TiWSSe₃ in P3m1, no. 156 by BEEF-vdW → formation energy from the elements -0.80 eV per atom
RhSbSe in P2₁3, no. 198, at p = 10 GPa by PBEsol (remark: without LO-TO splitting) → maximum zone-center phonon frequency (no LO-TO splitting) 277 cm-1